Calculated properties

When a N-on-O substitution (N_O) in rhombohedral TaMgLaPbO₆ [#146] is calculated with r2SCAN, against HSE06's band edges, the position of the defect's donor level below E_CBM is 3.46 eV, the acceptor ionisation energy (EA − EV) is 1.24 eV and the deepest-level depth for N is 1.24 eV.
When a C-on-N substitution (C_N) in beta-hafnium nitride bromide [#166] is calculated with r2SCAN+rVV10, against HSE06's band edges, the position of the defect's donor level below E_CBM is 1.97 eV, the acceptor ionisation energy (EA − EV) is 0.99 eV, the energy separation between the deepest defect level and the nearest band edge is 0.99 eV, the acceptor PL peak energy is 1.26 eV and the classical capture barrier is 0.74 eV.
We ran r2SCAN, against HSE06's band edges on interstitial H (Hᵢ) in orthorhombic rubidium metatitanate [#64] and found that its position of the defect's donor level below E_CBM is 1.67 eV, its acceptor ionisation energy (EA − EV) is 3.95 eV, its energy separation between the deepest defect level and the nearest band edge is 1.67 eV and its formation energy of interstitial H⁺ with the Fermi level at the valence band maximum (H₂ gas reference) is -1.97 eV.
When interstitial H (Hᵢ) in rhombohedral cadmium titanium oxide [#161] is calculated with r2SCAN, against HSE06's band edges, the position of the defect's donor level below E_CBM is 0.56 eV, the acceptor ionisation energy (EA − EV) is 3.54 eV, the energy separation between the deepest defect level and the nearest band edge is 0.56 eV and the formation energy of interstitial H⁺ with the Fermi level at the valence band maximum (H₂ gas reference) is -1.62 eV.
When B on Si's site in RaGeSi5N8 [Cm] is calculated with r2SCAN, against HSE06's band edges, the position of the defect's donor level below E_CBM is 3.60 eV, the acceptor ionisation energy (EA − EV) is 1.68 eV and the energy separation between the deepest defect level and the nearest band edge is 1.68 eV.
We ran r2SCAN, against HSE06's band edges on interstitial H (Hᵢ) in tetragonal MgK₂SbI [#129] and found that its position of the defect's donor level below E_CBM is 0.93 eV, its acceptor ionisation energy (EA − EV) is 0.86 eV, its energy separation between the deepest defect level and the nearest band edge is 0.86 eV and its formation energy of interstitial H⁺ with the Fermi level at the valence band maximum (H₂ gas reference) is 0.92 eV.
When interstitial H (Hᵢ) in tetragonal Cs₂PdI₄ (cesium palladium iodide) [#123] is calculated with r2SCAN+rVV10, against HSE06's band edges, the position of the defect's donor level below E_CBM is 0.82 eV, the acceptor ionisation energy (EA − EV) is 1.87 eV, the energy separation between the deepest defect level and the nearest band edge is 0.82 eV and the H⁺ interstitial formation energy at the valence band edge is 0.61 eV.
When interstitial H in HfSiO4 [I41/amd] is calculated with r2SCAN, against HSE06's band edges, the position of the defect's donor level below E_CBM is 2.64 eV, the acceptor ionisation energy (EA − EV) is 4.61 eV, the energy separation between the deepest defect level and the nearest band edge is 2.64 eV and the formation energy of interstitial H⁺ with the Fermi level at the valence band maximum (H₂ gas reference) is -1.83 eV.
We ran r2SCAN+rVV10, against HSE06's band edges on interstitial H in BaMgSbF [P4/nmm] and found that its position of the defect's donor level below E_CBM is 1.08 eV, its acceptor ionisation energy (EA − EV) is 0.67 eV, its energy separation between the deepest defect level and the nearest band edge is 0.67 eV and its H⁺ interstitial formation energy at the valence band edge is 1.12 eV.
We ran r2SCAN, against HSE06's band edges on interstitial H (Hᵢ) in half-Heusler RhScTe and found that its position of the defect's donor level below E_CBM is 0.72 eV, its acceptor ionisation energy (EA − EV) is 0.27 eV, its energy separation between the deepest defect level and the nearest band edge is 0.27 eV and its formation energy of interstitial H⁺ with the Fermi level at the valence band maximum (H₂ gas reference) is 1.72 eV.
We ran r2SCAN, against HSE06's band edges on a Mn-on-Sn substitution (Mn_Sn) in K2NiF4-type barium orthostannate and found that its position of the defect's donor level below E_CBM is 3.53 eV, its acceptor ionisation energy (EA − EV) is 2.83 eV and its deepest-level depth for Mn is 1.54 eV.
We ran r2SCAN+rVV10, against HSE06's band edges on interstitial H (Hᵢ) in tetragonal Cu₂GaAlTe₄ (copper gallium aluminum telluride) [#82] and found that its position of the defect's donor level below E_CBM is 1.05 eV, its acceptor ionisation energy (EA − EV) is 0.54 eV, its energy separation between the deepest defect level and the nearest band edge is 0.54 eV and its H⁺ interstitial formation energy at the valence band edge is 1.48 eV.
When interstitial H (Hᵢ) in cinnabar-type mercuric selenide is calculated with r2SCAN+rVV10, against HSE06's band edges, the position of the defect's donor level below E_CBM is 0.11 eV, the acceptor ionisation energy (EA − EV) is 1.31 eV, the energy separation between the deepest defect level and the nearest band edge is 0.11 eV and the H⁺ interstitial formation energy at the valence band edge is 0.49 eV.
We ran a hydrogen-like model (on r2SCAN's band mass) on interstitial H in Cu2ZnSnSe4 [I-42m] (remark: a hydrogen-like estimate) and found that its position of the defect's donor level below E_CBM is 0.01 eV and its energy separation between the deepest defect level and the nearest band edge is 0.01 eV.
We ran r2SCAN+rVV10, against HSE06's band edges on a P-on-S substitution (P_S) in monoclinic AlCdMgLiS₄ [#7] and found that its position of the defect's donor level below E_CBM is 3.04 eV, its acceptor ionisation energy (EA − EV) is 2.00 eV, its energy separation between the deepest defect level and the nearest band edge is 2.00 eV, its acceptor PL peak energy is 1.34 eV and its classical capture barrier is 0.66 eV.
When Ge on Tl's site in Mg2TlSn2As5 [P1] is calculated with a hydrogen-like model (on r2SCAN's band mass) (remark: a hydrogen-like estimate), the position of the defect's donor level below E_CBM is 0.01 eV and the energy separation between the deepest defect level and the nearest band edge is 0.01 eV.
When interstitial H (Hᵢ) in monoclinic zinc pyroarsenate [#15] is calculated with r2SCAN, against HSE06's band edges, the position of the defect's donor level below E_CBM is 1.15 eV, the acceptor ionisation energy (EA − EV) is 3.01 eV, the energy separation between the deepest defect level and the nearest band edge is 1.15 eV and the formation energy of interstitial H⁺ with the Fermi level at the valence band maximum (H₂ gas reference) is -2.02 eV.
We ran r2SCAN+rVV10, against HSE06's band edges on interstitial H in LiBe2InTe4 [I-42m] and found that its position of the defect's donor level below E_CBM is 1.23 eV, its acceptor ionisation energy (EA − EV) is 0.84 eV, its energy separation between the deepest defect level and the nearest band edge is 0.84 eV and its H⁺ interstitial formation energy at the valence band edge is 1.15 eV.
When a Cd-on-La substitution (Cd_La) in monoclinic La₄Zn₃W₃O₁₈ (lanthanum zinc tungsten oxide) [#5] is calculated with r2SCAN, against HSE06's band edges, the position of the defect's donor level below E_CBM is 3.14 eV, the Cd acceptor transition level relative to the VBM is 0.97 eV and the energy separation between the deepest defect level and the nearest band edge is 0.97 eV.
We ran r2SCAN+rVV10, against HSE06's band edges on interstitial H (Hᵢ) in hexagonal silicon arsenide [#194] and found that its position of the defect's donor level below E_CBM is 0.58 eV, its acceptor ionisation energy (EA − EV) is 0.37 eV, its energy separation between the deepest defect level and the nearest band edge is 0.37 eV and its formation energy of interstitial H⁺ with the Fermi level at the valence band maximum (H₂ gas reference) is 1.31 eV.
We ran r2SCAN, against HSE06's band edges on interstitial H (Hᵢ) in monoclinic NiHf₂S₄ (nickel hafnium sulfide) [#12] and found that its position of the defect's donor level below E_CBM is 0.15 eV, its acceptor ionisation energy (EA − EV) is 0.77 eV, its energy separation between the deepest defect level and the nearest band edge is 0.15 eV and its H⁺ interstitial formation energy at the valence band edge is 1.20 eV.
We ran r2SCAN, against HSE06's band edges on interstitial H (Hᵢ) in orthorhombic BaLuAgSe₃ (barium lutetium silver selenide) [#63] and found that its position of the defect's donor level below E_CBM is 0.94 eV, its acceptor ionisation energy (EA − EV) is 1.16 eV and its energy separation between the deepest defect level and the nearest band edge is 0.94 eV.
When interstitial H (Hᵢ) in orthorhombic TaCu₂AgTe₂Se₂ [#35] is calculated with r2SCAN, against HSE06's band edges, the position of the defect's donor level below E_CBM is 1.23 eV, the acceptor ionisation energy (EA − EV) is 0.84 eV, the energy separation between the deepest defect level and the nearest band edge is 0.84 eV and the H⁺ interstitial formation energy at the valence band edge is 1.44 eV.
We ran r2SCAN+rVV10, against HSE06's band edges on interstitial H in GaAlTe2 [R3m] and found that its position of the defect's donor level below E_CBM is 1.15 eV, its acceptor ionisation energy (EA − EV) is 0.21 eV, its energy separation between the deepest defect level and the nearest band edge is 0.21 eV and its H⁺ interstitial formation energy at the valence band edge is 1.12 eV.